A surface Si atom (bonded to 3 Si, and to Si of the adsorbate; 0.3 Å below the adsorbate-free surface's top heavy atom; one of 3 alike) beside the adsorbed product of the step SiCl3* → SiCl2* + Cl* (earlier: Si2Cl6 dissociates at its bond to SiCl3; SiCl3 = trichlorosilyl) on Si(100)-p(2×2) (clean, buckled dimers) (at a coverage of 0.85/nm²) was studied in HSE06 ΔSCF on r2SCAN+rVV10 geometries (remark: its lab check passed, but had no case like this; the product may have lower forms), where its Si 2p3/2 core-level binding energy (CLBE, from the surface's pre-adsorption vacuum level, aligned to one measured peak) equals 104.63 eV and its ΔEB(Si 2p3/2) relative to the substrate line equals 0.34 eV. Be_Al in alpha-Al2O3 (charge +2, C3 symmetry, local vibrational mode: the only one, 2-fold degenerate) was studied in PBEsol at r2SCAN's lattice (remark: its lab check passed, but had no case like this; the ground state's spin is unsure; may lie within the host's longitudinal optical band), where its wave number within the harmonic approximation equals 900 cm^-1. Within rev-vdW-DF2, CH3O on C6H6-precovered Mo(321) (1.2 C6H6/nm²) (surface cell area 1.67 nm²) is found to have an adsorbate net charge from Bader charge analysis of -0.62 e, a work function shift upon adsorption of -0.13 eV and a highest unscaled harmonic adsorbate frequency ω_max of 2984 cm^-1. diffusion of the interstitial B along the Σ5 (210)[001] symmetric tilt grain boundary in L12 Al3Sc was studied in r2SCAN (remark: not checked against measurements), where its energy of the defect at the boundary minus that of the same defect in bulk Al3Sc equals -0.89 eV. Within r2SCAN, a Ga atom (bonded to 4 O; 2.71 Å from the defect) at interstitial H (charge +1; as a hydroxyl; nearest metals Ga at 2.4 Å, Zn at 2.4 Å, Ga at 2.7 Å, Ga at 2.7 Å and Zn at 2.9 Å) in non-crystalline Ga-Zn oxide of metal composition Ga:Zn = 1:1 (remark: not checked against measurements; a learned potential made the glass; includes a lasting rearrangement of the glass; without the cell's charged background, about 0.2 eV higher per unit of positive charge; with the core hole its sign may differ) is found to have a Ga 1s BE shift (initial state only) vs. mean Ga BE of the defect-free film of 0.05 eV and an initial-state Ga 1s core-level shift (CLS) from the same atom's binding energy in the pristine structure of 0.12 eV. Within HSE06, Mn_Ti in anatase (TiO2) (charge -1, spin 2, about D2d symmetry, nucleus: Mn with 6 O at 1.90 to 2.02 Å, part of the defect and with the most spin) is found to have a local spin population from Voronoi analysis of 3.722 electrons, a local s-channel spin population (PAW-sphere projection) of 0.016 electrons, a p-orbital spin population in the atom's PAW sphere of 0.027 electrons and an integrated d spin density inside the atomic PAW sphere of 3.675 electrons. Cr on Ge's site in rutile GeO2 in P42/mnm (charge -1, spin 3/2, about D2h symmetry, nucleus: Cr with 6 O at 1.94 to 1.97 Å, part of the defect and with the most spin) was studied in PBEsol on HSE06 geometries (remark: transition-metal guests' couplings missed their lab check; the orbital term is left out, and may be large), where its ⁵³Cr isotropic hyperfine parameter a equals 27.2 MHz and its anisotropic hyperfine constant b of ⁵³Cr (A∥ = a + 2b) equals 1.04 MHz. The N_P–O_P complex in zinc-blende InP (charge +1, Cs symmetry, local vibrational mode: the 4th highest of 6) was studied in r2SCAN (remark: the structure may be metastable in r2SCAN), where its mode kinetic energy fraction on the defect O equals 0.90 and its angle between ⟨110⟩ and the displacement of the defect O atom equals 3 degrees. the aqueous conversion of [Ce(C10H13N2O8)(H2O)2] (distorted dodecahedral, doublet, ligand bound by 2 amine N and 4 carboxyl O, protonated at carboxyl O) to [Ce(C10H13N2O8)(H2O)] (pentagonal bipyramidal, doublet, ligand bound by 2 amine N and 4 carboxyl O, protonated at carboxyl O) (balanced by liquid water; ligand, in any protonation state: ethylenediaminetetraacetate) was studied in ωB97M-V/SMD//B3LYP-D4 with no outer waters (remark: not checked against measurements), where its standard free energy change ΔG° at 25 °C equals 6.3 kJ/mol. Within r2SCAN, K_Mg in MgZn7Se8 in F-43m (ordered alloy) is found to have a Bader charge of the K atom in charge state +1 of 0.79 e and a Bader charge of the K atom in charge state -1 of 0.75 e. Within r2SCAN molecular dynamics, one impact of a neutral 50 eV Ar atom on α-quartz SiO2(0001), geminal silanol density 9.7 nm⁻², loaded with 2.8 nm⁻² HF (incident along the normal, on a line that passes 1.49 Å from H 2.4 Å above the top and 1.65 Å from O 1.6 Å above the top, slab at 0 K) (remark: not checked against measurements; the total energy wasn't well conserved; one trajectory, not a mean) is found to have a kinetic energy of the H2O (loose before the impact) ejected from the front of 1.55 eV and a rotational and vibrational kinetic energy of the H2O (loose before the impact) ejected from the front (as it comes clear) of 0.25 eV. the gas-phase reaction Ti(SiH3)(OMe)3 → Ti(OMe)3 + SiH3 was studied in a collision-limit estimate on CCSD(T)//PBE0-D3(BJ) (remark: not checked against measurements), where its log10 of the upper-bound first-order rate constant (s⁻¹) in the high-pressure limit at 200 °C equals -4.0, its log10 of the upper-bound first-order rate constant (s⁻¹) in the high-pressure limit at 300 °C equals 0.0 and its log10 of the upper-bound first-order rate constant (s⁻¹) in the high-pressure limit at 400 °C equals 2.8. Within PBEsol, a 5-atom Zn cluster on the bare GaAs(110) surface (lowest-lying isomer found, unreacted with the support) (remark: the same calculation in r2SCAN+rVV10 missed its lab check; may include a change of the surface itself; the flat form isn't level) is found to have a reaction energy for cluster(N) → cluster(N−1) + isolated adatom, all adsorbed of 0.12 eV. polar orthorhombic (Pca21) Hf0.5Zr0.5O2 with La on 6.25% of the cation sites, Ce on 3.12% of the cation sites and compensating vacancies on 1.56% of the O sites (stress-free, one quasi-random Zr15Hf14La2CeO63 cell, uniform polarization reversal through the tetragonal structure) was studied in r2SCAN+rVV10 (remark: not checked against measurements; the tetragonal structure is distorted), where its transition-state energy for polarization switching, relative to the initial polar state equals 49.7 meV per formula unit, its relative energy of the reversed state (initial state = 0, dopants not redistributed) equals 34.5 meV per formula unit and its Psp (half the switching charge along c) equals 45.1 μC/cm². Within r2SCAN+rVV10//rev-vdW-DF2, dissociation of adsorbed cyclo[CH(SiI2)CHCHCHCH] into adsorbed cyclo[CH(SiI)CHCHCHCH] and adsorbed I on the Mo/Si-terminated tetragonal MoSi2(110) slab (remark: the same calculation in rev-vdW-DF2 missed its lab check; the saddle has no imaginary mode on a rigid slab) is found to have a reaction barrier measured from the adsorbed reactant of 0.54 eV. the pre-reactive complex for the protonolysis reaction MoOCl3 + H2O2 → MoO(OOH)Cl2 + HCl in the gas phase (spin multiplicity 2) was studied in PW6B95-D3(BJ)//ωB97X-D3(BJ) (remark: not checked against measurements), where its enthalpy relative to the separated reactants at 298 K equals -77.1 kJ/mol. the reaction CH3C(CH2)NH2* → CH3C(CH)NH2* + H* on Pt(111) was studied in optB88-vdW//rev-vdW-DF2 (remark: not checked against measurements), where its reaction energy with each species adsorbed separately equals 0.28 eV. gaseous MoF5(SMe) (name: pentafluoro(methanethiolato)molybdenum) was studied in r2SCAN-D4//ωB97X-D3(BJ) (remark: not checked against measurements; the ion is at best metastable), where its adiabatic ionization energy equals 9.50 eV. SiMe3(NMe2) adsorbed on bare NiO(100) (molecular adsorption, coverage 0.73 nm⁻²) was studied in r2SCAN+rVV10 (remark: no Hubbard U), where its Q_Bader(adsorbate), net equals 0.09 e, its vacuum level shift upon adsorption equals -0.74 eV and its absolute net spin population of the adsorbate from Hirshfeld analysis equals 0.03 μ_B. Within r2SCAN molecular dynamics, the recoil ejection of NH3 from the surface of rearranged form of amorphous Si3N4 with NH2 and NH, then modified (added HCl: 3.4 per nm²) (kick along the outward normal to the group NH3 as a whole, which has 1 N-Si bond to the surface and whose N lies 2.00 Å below the highest atom, 1.16 nm² cell at 0 K) (remark: not checked against measurements; may be off, as the trajectory didn't conserve energy well; a learned potential made the glass; the threshold for a recoil of one of its atoms alone could be quite different) is found to have a recoil ejection threshold of 4.18 eV and a recoil threshold energy normalised by the frozen-atom removal energy of 1.17. Within CCSD(T)//ωB97X-D3(BJ), the ionizing electron–Fe(CO)3(OH2) collision producing Fe(CO)2(OH2) + CO⁺ + 2e in the gas phase (remark: not checked against measurements; some of this molecule's thresholds have a large triples correction; spin-contaminated) is found to have a thermochemical threshold at 0 K of 15.62 eV. The Al_Y–Hf_Y complex in cubic Y2O3 (q = 0, point group C1) was studied in RPBE at r2SCAN's lattice, where its average distance between the defect Al atom and 3 neighboring O atoms equals 1.839 Å. Rh_i in amorphous Y2Si2O7 (averaged over the lowest-energy site in each cell) was studied in r2SCAN+rVV10 on r2SCAN geometries (remark: not checked against measurements; a learned potential made the glass), where its ε(3+/2+) − Ev equals 0.89 eV, its ε(2+/+) − Ev equals 1.89 eV and its ε(+/-) − Ev equals 2.84 eV. Within HSE06, interstitial Au in HfZrO4 in P-1 (an ordered alloy) (remark: a further charge may be stable; a lower state may be missing; the carriers may be the host's own; a charge may not be stable; this method missed its lab check) is found to have a lowest stable net charge of -1 e. Within HSE06, the Hf_Al–Li_Al complex in wurtzite AlN in P6_3mc (charge 0, spin 1/2, about C1 symmetry, nucleus: Al with 4 N at 1.87 to 1.91 Å, 1.91 Å from the atom with the most spin) (remark: the isotropic part lacks core polarization) is found to have a smallest-magnitude principal component of A(²⁷Al) of -21.5 MHz, an aluminum-27 A-tensor principal value ranked second by magnitude of -25.2 MHz and a principal ²⁷Al hyperfine coupling of largest magnitude of -25.9 MHz. Within r2SCAN+rVV10, a surface Ge atom (bonded to H and 3 Ge; 1.6 Å below the adsorbate-free surface's top heavy atom) beside reacted SiHCl3 (split into Cl3HOSi (with OH from the slab, with no bond to the surface) and H (on Ge)) on Ge(100)-(2×1) with one OH and one H coadsorbed on each dimer in a non-alternating arrangement along the row (at a coverage of 0.78/nm²) (remark: other products may be lower) is found to have a Ge–H bond length of 1.53 Å, a smallest bond length d(Ge–Ge) of 2.44 Å and a longest Ge–Ge bond length of 2.49 Å. Within RPBE//rev-vdW-DF2, the reaction CH3C(CH)NCHCH* → CH3CCH* + CHCHN* on Ni/Si-terminated NiSi(010) (axes b < a < c) (remark: not checked against measurements) is found to have a reaction energy with each species adsorbed separately of -0.04 eV. Within LAK with a full core hole on r2SCAN geometries, an O atom (neighbours Ga at 1.81 Å (which has 4 O), Ga at 1.84 Å (4 O), In at 2.25 Å (6 O)) in non-crystalline In-Ga oxide of metal composition In:Ga = 1:5 (undefected host, quenched structure no. 8, broadening width 1 eV, energies corrected to reproduce the experimental peak in ZnO) (remark: such values missed their lab check; a learned potential made the glass) is found to have an O K-edge onset energy (σ = 0.25 Mb) of 532.52 eV, a centre of gravity of the oxygen K-edge X-ray absorption spectrum over 528–548 eV of 538.63 eV and an O K-edge absorption peak energy (single peak) of 537.2 eV. Within PBE0-D3(BJ)/SMD//B3LYP-D4, the aqueous oxidation of the Si-Si bond of SiH(SiH3)F-SiH3 (a cluster model of silicon) by HO2⁻ (3 further explicit waters, etchant at 1 mol/L, an alternative to the lowest path found, multistep oxidation) (remark: this method missed its lab check; rough, as a constrained structure stands in for a saddle) is found to have a Gibbs energy of activation at 25 °C taken as the largest increase from the reactants or any preceding minimum of 32.9 kJ/mol. A surface O atom (bonded to H and Zn; accepting an H bond from O; 0.6 Å above the adsorbate-free surface's top heavy atom; one of 2 alike) beside intact adsorbed H2O2 on (0001) face of wurtzite-structure ZnO after hydroxylation, carrying 5.6 OH bridges per nm² (at a coverage of 0.92/nm²) was studied in r2SCAN+rVV10 (remark: the slab has an unscreened polarization field; at best metastable, as a reacted form is lower; a bond of the surface opens), where its O–H bond length equals 0.96 Å, its O–Zn bond length equals 1.95 Å and its length of the hydrogen bond accepted from oxygen, measured between H and the acceptor equals 1.37 Å. A surface Si atom (bonded to H, Si and Ge, and to F of the adsorbate; level with the adsorbate-free surface's top heavy atom) beside reacted SF4 (split into F3S (on Ge) and F (on Si)) on Si0.5Ge0.5(100)-(2×1), with one H on each dimer atom (coverage 0.82 per nm²) was studied in r2SCAN+rVV10 (remark: one random arrangement of the alloy; other products may be lower), where its Si–H bond length equals 1.49 Å, its silicon–silicon bond length equals 2.34 Å, its Si–Ge bond length equals 2.37 Å and its surface–adsorbate Si–F bond length equals 1.61 Å. Within r2SCAN on r2SCAN+rVV10 geometries, a C atom (in C2H5Zn; bonded to 3 H and C) of the adsorbed product of the step O-H* + ZnEt2 → O-ZnEt* + C2H6 on hydroxylated monoclinic HfO2(-111) slab carrying 2.3 terminal OH groups, 2.3 bridging OH groups and 2.3 H2O molecules per square nanometer of surface (at a coverage of 0.76/nm²) (remark: the product may have lower forms) is found to have a Bader charge on C in the ground state of 0.02 e, a Bader charge of C with the core hole (hole charge included) of -1.09 e and an increase in the adsorbate's Bader electron population with the core hole (an overestimate of the charge transfer) of 0.14.